DFT results

amorphous oxide of In and Ga in the atomic ratio 1:2, O atom (bonded to 2 In and 1 Ga; 3.40 Å from the defect) at an O vacancy (charge 0; the missing O was bonded to 2 In and 2 Ga; nearest metals In at 1.8 Å, Ga at 2.1 Å, Ga at 2.1 Å, In at 2.6 Å and Ga at 3.3 Å)
functional: r2SCAN meta-GGA
remark: such values missed their lab check; a learned potential made the glass
¹⁷O quadrupolar coupling constant C_Q: 5.74 MHz
η (EFG): 0.58

(Mg, Ge) co-doped layered hexagonal AlN with 12.5% Mg and 12.5% Ge on the cation sites, layers held flat, stress-free, one quasi-random Al36Mg6Ge6N48 cell
functional: r²SCAN+rVV10
remark: not checked against measurements
ΔE relative to wurtzite: 233.1 meV per formula unit